[optB88-vdW//rev-vdW-DF2] Ta3Si (P4_2/n): formation energy = -0.4 eV/atom; vs experiment: formation enthalpy -154 kJ/mol, or -0.399 eV/atom (298 K)
[PBEsol on rescaled r²SCAN geometries] titanium monosilicide (Pnma): formation energy = -0.8 eV/atom; vs experiment: TiSi (orthorhombic, Pnma): formation enthalpy -0.85 eV/atom
[optB88-vdW//rev-vdW-DF2] Al3Zr4 (P6/mmm): formation energy = -0.5 eV/atom
[r²SCAN+rVV10//rev-vdW-DF2] ε-Cu15Si4: formation energy = -0.1 eV/atom
[optB88-vdW//rev-vdW-DF2] molybdenum oxide tetrafluoride (P2_1/c) (remark: not checked against measurements; has imaginary modes): formation energy (from solid Mo and O₂ gas and F₂ gas) = -2.6 eV/atom
[RPBE//rev-vdW-DF2] molybdenum monophosphide (P-6m2) (remark: not checked against measurements): formation energy (from solid Mo and black phosphorus) = -0.7 eV/atom
[optB88-vdW//rev-vdW-DF2] Ir3Si (I4/mcm): formation energy = -0.3 eV/atom; vs experiment: formation enthalpy -36.7 kcal/mol (298 K)
[optB88-vdW//rev-vdW-DF2] NaCl-type scandium monophosphide (remark: not checked against measurements): formation energy (from solid Sc and black phosphorus) = -1.6 eV/atom
[r²SCAN] trimolybdenum silicide (Pm-3n): formation energy = -0.3 eV/atom; vs experiment: formation enthalpy -125.2 kJ/mol (single crystal, 298 K)
[optB88-vdW//rev-vdW-DF2] L10 ZnPt (P4/mmm) (remark: not checked against measurements): formation energy = -0.6 eV/atom
[r²SCAN+rVV10//rev-vdW-DF2] Sc2C3 (I-43d) (remark: not checked against measurements; has imaginary modes; counts from a magnetic state of an element, which rev-vdW-DF2 finds nonmagnetic): formation energy = -0.4 eV/atom
[rev-vdW-DF2] RuAl2 (Fddd): formation energy = -0.7 eV/atom